| Compound | Symmetry | System | Theory | Remark | Result | lab value |
|---|---|---|---|---|---|---|
| CrTa4ZrB6 | P2/m | - | DFT-r2SCAN | - | Debye characteristic temperature from elastic data 536.0 K | - |
| GaSeS | P-1 | - | r2SCAN+D3(BJ) | - | ρ 4.383 g/cm3; mean nearest-neighbour distance 2.305 Å; unit-cell parameter a 3.797 Å; lattice parameter b 5.707 Å; lattice parameter c 6.722 Å; Ga-site bond length averaged over the 3 nearest neighbours 2.324 Å | - |
| MnSn | C2/m | - | MACE-MPA-0 (machine-learned potential) | - | VRH shear modulus G 44.66 GPa; aggregate Young's modulus Y (VRH) 108.4 GPa; Poisson's ratio νH in the Hill approximation 0.214; longitudinal sound speed in the polycrystalline material 3.985 km s⁻¹; S-wave velocity of the polycrystalline material 2.405 km s⁻¹; Debye characteristic temperature from elastic data 298.4 K | - |
| Mg4TeSeS10 | No. 2 | at p = 3 GPa | DFT-PBEsol | - | mean density of states in a window of roughly ±0.4 eV centred on EF 0.195 states/eV per atom | - |
| LuBiAl2O6 | No. 123 | - | DFT-PBEsol | - | mean atomic volume 10.2 Å³ per atom | - |
| Ti3N4 | Pnma | - | HSEsol+SOC | - | mean atomic volume 9.6 Å³ per atom | - |
| TiZrVTe6 | Cm | -0.8% biaxial strain in the (001) plane | MS-PBEl | - | mean density of states in a window of roughly ±0.2 eV centred on EF 0.326 states/eV per atom; near-EF spin polarization 31.58 %; largest local magnetic moment (spin contribution) 1.777 Bohr magnetons | - |
| chlorothiazide (C7H6ClN3O4S2) | No. 1 | ε_biax = +1% in the (001) plane | r2SCAN+D3(BJ) | - | total energy per atom referenced to zero strain 0.102 meV atom⁻¹; avg. in-plane stress (+ = tension) 0.282 GPa | - |
| Mg2BeCd3Te6 | P3m1 | -1% biaxial strain in the (0001) plane | PET-MAD-S 1.6 (machine-learned potential) | - | total energy per atom referenced to zero strain 1.417 meV atom⁻¹; avg. in-plane stress (+ = tension) -0.703 GPa | - |
| Mg6Pd8BiAs | No. 10 | - | DFT-r2SCAN | - | mean density of states in a window of roughly ±0.4 eV centred on EF 0.314 states/eV per atom | - |
| Sc3RuIr2Al3 | No. 189 | - | DFT (LDA) | - | mean atomic volume 15.9 Å³ per atom | - |
| WFePt6 | No. 123 | - | DFT-PBEsol | - | net magnetic moment μ 0.00 μB per atom | - |
| HgSnBi2 | No. 221 | - | r2SCAN+SOC | - | mean density of states in a window of roughly ±0.4 eV centred on EF 0.497 states/eV per atom | - |
| Cr2GaN | No. 166 | - | DFT-PBEsol | - | enthalpy of formation -0.40 eV atom⁻¹ | - |
| CrPt2In | P4/mmm | -1.2% biaxial strain in the (001) plane | DFT-PBEsol | - | net magnetic moment μ 0.00 μB per atom | - |
| Ba2IrRhTa2F2 | No. 115 | - | DFT-r2SCAN | - | ρ 7.981 g/cm3; mean nearest-neighbour distance 2.605 Å; unit-cell parameter a 4.850 Å; lattice parameter c 8.576 Å; Ta-site bond length averaged over the 4 nearest neighbours 2.483 Å | - |
| scandium oxyiodide (ScOI) | No. 12 | - | DFT (LDA) | - | hole eff. mass (directional harmonic avg.) 0.708 m₀ | - |
| CoMnNi4 | Pm | on the lattice of CoPtNi4 | DFT-HSE06 | - | net magnetic moment μ 1.51 μB per atom | - |
| UNi5 | No. 216 | ε_biax = +2% in the (001) plane | DFT-r2SCAN | - | lowest optical-branch frequency at the BZ center (negative for an imaginary mode) 85.39 cm⁻¹ | - |
| BaSr2Ti3O9 | No. 164 | +2.4% [11-20] uniaxial strain | DFT-PBEsol | doubtful: the result may have an error that comes from the set-up or the analysis | me* 0.55 m₀ | - |
| LaAu2CdGa2 | No. 164 | -1.5% [0001] uniaxial strain | DFT-PBEsol | doubtful | total energy per atom referenced to zero strain 0.966 meV atom⁻¹ | - |
| LiSc2BiO6 | No. 146 | - | DFT-PBEsol | - | me* 0.72 m₀ | - |
| HfMoN2 | No. 187 | at p = 12 GPa | DFT (LDA) | - | mean density of states in a window of roughly ±0.2 eV centred on EF 0.357 states/eV per atom | - |
| wolframite-type nickel(II) molybdate | - | - | optB88-vdW | doubtful: it includes the strain energy of another functional's geometry | enthalpy of formation -1.84 eV atom⁻¹ | NiMoO4 (C2/m): formation enthalpy = -251.3 kcal/mol (298 K) |